When an interstitial H2 molecule in amorphous InGaZnO4 (mean over sites beside voids) is calculated with DD-PBE0 (remark: a learned potential made the glass; not checked against measurements), the smallest single-jump activation barrier for converting H2 into one metal-coordinated H and one OH (q = 0) is 0.52 eV and the lowest single-hop diffusion barrier for H2 (q = 0) is 0.95 eV.